DFT results

r²SCAN + T-matrix and Boltzmann transport gives Er on Si's site in diamond cubic Si (space group Fd-3m) (charge -1, Er relaxed off the site, no free-carrier scattering, 1e20 defects/cm³) (remark: this method missed its lab check on dopants that give free carriers; rough, as an atom is too loosely held to be harmonic) a reduction of the lattice thermal conductivity at 300 K of 79 % and an added thermal resistivity at 300 K of 23 m K/kW.
LAK ΔSCF on r²SCAN geometries gives an O atom (neighbours Ga at 1.88 Å (which has 5 O), In at 2.15 Å (5 O), In at 2.16 Å (5 O), In at 2.33 Å (7 O)) in amorphous In-Ga oxide (In:Ga = 1:1) (defect-free, quenched sample 1) (remark: not checked against measurements; a learned potential made the glass) a core-level O 1s binding-energy shift (relative to its element's mean in the defect-free film) of -0.13 eV.
ωB97M-V//r²SCAN+rVV10 predicts that TaF5 adsorbed on amorphous HfO2 with 6.7 OH per nm² (coverage 0.84 per nm², intact) (remark: not checked against measurements; one small patch, and a learned potential made the glass; counts from the monomer, though the vapour can be largely dimers) has an adsorption energy (negative if bound) of -2.52 eV.
transition-state theory on optB88-vdW//r²SCAN+rVV10 predicts that the reaction Hf(MeCp)2Me(OMe) → C14H19HfO* + H* (by C-H scission; Hf(MeCp)2Me(OMe) = methoxo(methyl)bis(methylcyclopentadienyl)hafnium) at a full inhibitor layer of ethanol (bound by EtOH → C2H5O* + ½ H2; 5.7 per nm²) on clean Ru(0001) (A = 1.57 nm², P = 10 Pa) (remark: not checked against measurements; an unconfirmed saddle; assumes that the H is carried off; with estimated vibrations) has a log10 of the net rate per site in s⁻¹, ignoring competing reactions (150 °C) of -14.5, a log10 of the net rate per site in s⁻¹, ignoring competing reactions (250 °C) of -12.6 and a log10 of the net rate per site in s⁻¹, ignoring competing reactions (350 °C) of -11.3.
PBEsol + dilute-defect thermodynamics gives a gold-on-aluminum antisite defect (Au_Al) in AlAu (space group P2_1/m) (the 2e Al site whose nearest neighbor is Au at 2.59 Å, cell with β = 92°) (remark: not checked against measurements) an effective formation energy at low temperature (stoichiometric crystal) of 0.96 eV.
r²SCAN ΔSCF on r²SCAN+rVV10 geometries gives a surface Co atom (bonded to 7 Si, and to O of the adsorbate; 0.6 Å below the adsorbate-free surface's top heavy atom) beside reacted H2O2 (split into OH (on Si) and OH (on Co and Si)) on bare CoSi2(111), ending in a Si-Co-Si trilayer (coverage 0.91 per nm²) (remark: its lab check passed, but had no case like this; other products may be lower) a core-level Co 2p3/2 binding-energy shift (relative to the substrate's own line) of -0.30 eV, an initial-state part of the Co 2p3/2 shift (relative to the substrate's own line) of -0.14 eV and a final-state (screening) part of the Co 2p3/2 shift (relative to the substrate's own line) of -0.16 eV.
rev-vdW-DF2 predicts that CHCCHCHCC adsorbed on Si-terminated IrSi(011) (axes b < a < c) has a shortest bond from adsorbate C to surface Si of 1.81 Å, a shortest bond from adsorbate C to surface Ir of 2.10 Å, a longest C-C bond length within the adsorbate of 1.46 Å and a longest C-H bond length within the adsorbate of 1.10 Å.
harmonic transition-state theory on RPBE//rev-vdW-DF2 gives the reaction Cu(cyclo[CCH2CH2CHCHCH2CH2CH])(hfac)* → Cu(hfac)* + cyclo[CCH2CH2CHCHCH2CH2CH]* on Al-terminated θ-CuAl2(001) (hfac: hexafluoroacetylacetonate) (remark: the saddle has no imaginary mode on a rigid slab) a log10 of the backward rate constant in s⁻¹ (300 °C, per site at unit coverages) of -2.3.